Compound; Symmetry; Case; Functional; Remark; Result
V₆RuCo; No. 200; Cu_Co center, 1 of 4 replaced; DFT-LDA; -; density of states within about 0.4 eV of the Fermi level 0.960 states/eV per atom
MnCu2Ga; Fm-3m; V substituting for Mn, 1 in 8; r2SCAN meta-GGA; -; "density of states within about 0.4 eV of the Fermi level 0.338 states/eV per atom; spin polarisation near the Fermi level -5.29 %; net spin moment of the cell 29.84 μB; largest spin moment on one atom 3.957 μB"
In₂Al₂As₃Sb; No. 25; Te_As center (site 3 of 3), 1 of 12 replaced; HSE06 hybrid DFT; -; "theoretical widest gap near the Fermi level 0.732 eV; theoretical gap between filled and empty levels 0.000 eV"
L12 AuCu₃; No. 221; Ni_Au center, 1 of 8 replaced; r2SCAN meta-GGA; -; density of states within about 0.4 eV of the Fermi level 0.285 states/eV per atom
AuInSb (112̄0) surface; No. 156; 12.2 Å thick film; SOGGA; -; density of states within about 0.2 eV of the Fermi level 0.467 states/eV per atom
NbWSe2Te2; Cm; Bi substituting for Se (site 1 of 4), 6.25% Bi; rVV10; -; density of states within about 0.4 eV of the Fermi level 0.614 states/eV per atom
CoTeI; No. 12; sheet, 3 layers thick; HSE06 hybrid DFT; -; ionization potential 5.26 eV
Pt₂CuAl; No. 47; V_Al (q = 0) center, periodic cell with 32 atoms; r2SCAN meta-GGA; -; "mean outward shift of the defect site's first shell of neighbours -0.028 Å; largest shift of a host atom 0.136 Å"
Ta5Fe; C2/m; -; r2SCAN meta-GGA; -; bulk modulus 193 GPa
Mg₃HfZr₁₂; No. 123; Mg_Zr (q = 0) center (site 5 of 5), periodic cell with 32 atoms; HISS; -; density of states within about 0.4 eV of the Fermi level 0.831 states/eV per atom
GaSnBi; -; (110) film, t ≈ 12 Å, outermost Ga atoms replaced with In; DFT (PBEsol); -; "mean distance to the nearest neighbour 3.065 Å; height between the outermost atoms 10.10 Å; distance from a replaced site to the nearest atom of the rest of the film 3.185 Å"
Y₂Ga₂Se (112̄0) surface; No. 166; 6.1 Å thick film; DFT-LDA; -; work function 3.97 eV
NiPtAl₂O₈; No. 47; -; DFT (PBEsol); -; volume 9.4 Å³ per atom
ZrCd; No. 129; -; r2SCAN meta-GGA; -; "density of states within about 0.2 eV of the Fermi level 0.692 states/eV per atom; mean Fermi velocity 4.049 10⁵ m/s"
SrZn₂Al₅; No. 71; Tl_Al center (7-fold site), 1 of 20 replaced; MACE-MPA-0 (machine-learned potential); -; substitution energy 0.59 eV
Hf3S2SeTe3; Cm; sheet, 1 layer; HSE06+D3(BJ); doubtful; ionization potential 5.01 eV
SrCaRhGa (112̄0) surface; No. 160; 8.5 Å thick film; HSE06 hybrid DFT; doubtful: it includes the strain energy of another functional's geometry; surface energy 0.69 J/m²
ScBi3S6; P21/m; (001) surface, 11.0 Å film; r2SCAN meta-GGA; -; ionization potential 4.81 eV
C49 HfGe₂; -; -; HLE17; -; density of states within about 0.2 eV of the Fermi level 0.277 states/eV per atom
YRh₂B₂C (100) surface; No. 139; 7.5 Å thick film; r2SCAN meta-GGA; -; "mean distance to the nearest neighbour 1.876 Å; distance between the film's outermost nuclei 5.696 Å; shortest distance between two atoms 1.458 Å"
SnGeSSe; No. 11; -; MS2; -; hole mass (harmonic mean over directions) 0.323 m_e
Zr₅GaCdIn; No. 46; -; PET-OMat-S (machine-learned potential); -; energy of formation -0.27 eV per atom
Y₄Rh₂Au (101̄1) surface; No. 166; 4.1 Å thick film; HSE06 hybrid DFT; doubtful: it includes the strain energy of another functional's geometry; surface energy 1.06 J/m²
Mo4S2TeSe5; Pm; -; r2SCAN+rVV10+SOC; -; volume 20.6 Å³ per atom
Hf₃Si₂; No. 127; Pt_Hf center (4-fold site), 1 of 24 replaced; r2SCAN meta-GGA; -; density of states within about 0.4 eV of the Fermi level 0.593 states/eV per atom
WCoGe₂Si₂; No. 123; V_Ge (q = 0) center, periodic cell with 24 atoms; r2SCAN+SOC; -; density of states within about 0.4 eV of the Fermi level 0.278 states/eV per atom
IrCo₂Al₄ (0001) surface; No. 166; 19.4 Å thick film; r2SCAN meta-GGA; -; work function 4.60 eV
MgZrRh (100) surface; No. 129; 6.5 Å thick film; DFT-LDA; -; work function 2.90 eV
MgY2Ni; P4/mmm; -; PET-OMat-S (machine-learned potential); -; "elastic constant C44 34.96 GPa; Poisson's ratio (Hill average) 0.287"
YScPd₂ (110) surface; No. 225; 9.5 Å thick film; DFT (PBEsol); -; density of states within about 0.2 eV of the Fermi level 0.705 states/eV per atom
CuIn2Se3Cl; Cm; -; DFT (PBEsol); -; theoretical band gap 0.24 eV
Cd₅HgS₄Te₂; No. 1; V_Te (q = 0) center (next to 3 Cd and 1 Hg), supercell size: 24 atoms, reference: pure elements; r2SCAN meta-GGA; -; defect formation energy 1.57 eV